Formula, Method, Result
"O hop at Si(001)/SiO₂ (interface model A, path Si⁰-Si²⁺-O, entry #28, Si-Si = 2.35 Å, Si-O-Si = 141°)", PET-MAD (a learned potential), total-energy change for the migration step 4.82 eV; activation energy for migration 4.99 eV
He diffusion (q = +1) via the O–Si⁴⁺–O path around site 15 (∠Si–O–Si = 143° and 135°) in Si(001)/SiO₂ interface model B at a strain of -1.5%, PET-MAD (a learned potential), E_f (relative to the atom in c-Si and the same-charge host) -1.17 eV; total-energy change for the migration step -0.0114 eV
(101̄5) GB in Ru with F inserted in interstice 1, PET-MAD (a learned potential), mean segregation energy ΔE_seg per point defect -2.55 eV; grain boundary energy 0.443 J/m^2; excess volume per unit grain boundary area 0.523 Å
"Al substituting for Si in plane 3 (site 4, 4 Si neighbors) at the a-Ti₀.₅₀Si₀.₅₀/Si interface, sample 17", "PET-MAD (a learned potential, unrelaxed)", ΔE_seg (bulk reference) -0.751 eV
"Ru (101̄4) grain boundary with O at interstitial site 1, substitutional C at the loose site and substitutional S at the tight site", r2SCAN meta-GGA, mean segregation energy ΔE_seg per point defect -1.37 eV; grain boundary energy -0.539 J/m^2; excess volume per unit grain boundary area 1.31 Å; RA 1.025 fΩ m²
"oxygen on Pd(111), after 30 L of O2 at 700 K", BEEF-vdW (VASP), chemisorption energy of the last oxygen atoms added -1.22 eV; mean adsorption energy of oxygen -1.24 eV
"Sb dopant occupying Si site 4 in plane 2 of an amorphous Ti₀.₅₀Si₀.₅₀ contact to Si (1 Ti and 4 Si nearest neighbors, sample 15)", "r2SCAN (VASP, relaxed)", ΔE_seg (bulk reference) -0.646 eV; Φ_Bn shift -0.231 eV; ΔV on dopant incorporation 9.77 Å3
O-covered Mo–Ta–Mo(110) surface under a strain of +4%, PET-MAD (a learned potential), oxygen adsorption energy (θ = 1/4 ML) -5.22 eV; adsorption energy of oxygen on increasing the coverage from 1/4 to 1/2 ML -4.87 eV; E_ads(O) from 1/2 to 1 ML -4.30 eV; ν_⊥(O) at 1/4 ML 437 1/cm
"As for Si in the film (site 2, with 1 Ti, 2 Ge and 2 Si as neighbours) at a contact of amorphous Ti0.50(Si,Ge)0.50 on Si0.5Ge0.5, sample 15", r2SCAN meta-GGA, ΔV on dopant incorporation 2.92 Å3; E_res after dopant removal 0.00053 eV; absolute residual ΔV after dopant removal 0.53 Å3
C-decorated Ru (101̄1) grain boundary (interstitial site 2 + loose substitutional site), PET-MAD (a learned potential), mean segregation energy ΔE_seg per point defect -0.156 eV; grain boundary energy 0.0200 J/m^2; excess volume per unit grain boundary area 1.30 Å
second configuration of the Cu Σ27(115) GB with interstitial S at site 3, "r2SCAN (our DFT code, relaxing)", mean segregation energy ΔE_seg per point defect -0.492 eV; grain boundary energy 0.333 J/m^2; excess volume per unit grain boundary area 1.14 Å; RA 0.6862 fΩ m²
"As substituting for Si in plane 2 (site 1, 4 Si neighbors) at the a-Ti₀.₃₃Si₀.₆₇/Si interface, sample 1", "a tunnelling model on r2SCAN (VASP, relaxed)", log10 of the specific contact resistance in Ω cm² -9.31
"substitutional Sb on Si site 1 (1 Ge and 3 Si neighbors) in layer 4 of the a-Ti₀.₃₃(Si,Ge)0.67/Si₀.₅Ge₀.₅ interface (sample 4)", "r2SCAN (VASP, relaxed)", ΔE_seg (bulk reference) -0.302 eV; Φ_Bn shift -0.571 eV; ΔV on dopant incorporation 8.32 Å3
a Σ3 twist (110) grain boundary in Mo with S for its roomy atom and S for its tight atom, PET-MAD (a learned potential), mean segregation energy ΔE_seg per point defect -1.33 eV; excess volume per unit grain boundary area 1.08 Å
"selenium dopant replacing silicon at film site 4, next to 6 Ti and 1 Si atoms, in sample 6 of an amorphous Ti₀.₅₀Si₀.₅₀ contact to silicon", r2SCAN meta-GGA, ΔV on dopant incorporation 4.76 Å3; E_res after dopant removal 0.00079 eV; absolute residual ΔV after dopant removal 0.19 Å3
O_ads on Ir/Pd(111) capped with one monolayer of Os (strain = +6.5%), BEEF-vdW (Quantum ESPRESSO), oxygen adsorption energy (θ = 1/4 ML) -3.30 eV; adsorption energy of oxygen on increasing the coverage from 1/4 to 1/2 ML -2.62 eV; E_ads(O) from 1/2 to 1 ML -1.34 eV; adsorption-induced work-function shift ΔΦ at θ = 1/4 ML 0.05 eV; ν_⊥(O) at 1/4 ML 362 1/cm
"a-Ti₀.₅₀Si₀.₅₀/Si contact sample 17 with interstitial P in the film (site 3, neighbors: 4 Ti, 4 Si)", "PET-MAD (a learned potential, unrelaxed)", ΔE_seg (bulk reference) 2.98 eV
+5%-strained rhenium (0001) surface with adsorbed O atoms, the mean of r2SCAN and BEEF-vdW, oxygen adsorption energy (θ = 1/4 ML) -3.87 eV; adsorption energy of oxygen on increasing the coverage from 1/4 to 1/2 ML -3.73 eV; E_ads(O) from 1/2 to 1 ML -3.21 eV; adsorption-induced work-function shift ΔΦ at θ = 1/4 ML 0.11 eV; ν_⊥(O) at 1/4 ML 496 1/cm; energy change ΔE for reversing the order of the top two layers beneath an oxygen adlayer 0.00 eV per atom
"Si hopping along Si⁴⁺-O-Si⁴⁺ in amorphous SiO2, model G (across 21: Si-O-Si 130°)", PET-MAD (a learned potential), E_form vs. the atom in crystalline Si 2.85 eV; activation energy for migration 1.49 eV
"S for Ge in plane 1 (site 3, with 1 Ti, 2 Ge and 2 Si as neighbours) at a contact of amorphous Ti0.50(Si,Ge)0.50 on Si0.5Ge0.5, sample 17", "PET-MAD (a learned potential, unrelaxed)", ΔE_seg (bulk reference) -1.15 eV
Σ17(530) grain boundary in W with F at interstitial site 1 and Cl at the tight substitutional site, PET-MAD (a learned potential), mean segregation energy ΔE_seg per point defect -3.98 eV; grain boundary energy -1.89 J/m^2; excess volume per unit grain boundary area 1.10 Å
"In substituting for Si in plane 2 (site 2, 4 Si neighbors) at the a-Ti₀.₃₃Si₀.₆₇/Si interface, sample 4", "r2SCAN (VASP, relaxed, spin orbit: False)", ΔE_seg (bulk reference) -0.688 eV; Φ_Bn shift 0.285 eV; ΔV on dopant incorporation 5.19 Å3
Σ9(114) CSL boundary in molybdenum in its second atomic arrangement, PET-MAD (a learned potential), grain boundary energy 2.20 J/m^2; excess volume per unit grain boundary area -0.00782 Å
Mo Σ17(410) GB (configuration 2) with interstitial C in position 1, PET-MAD (a learned potential), mean segregation energy ΔE_seg per point defect -1.85 eV; grain boundary energy 1.35 J/m^2; excess volume per unit grain boundary area 0.280 Å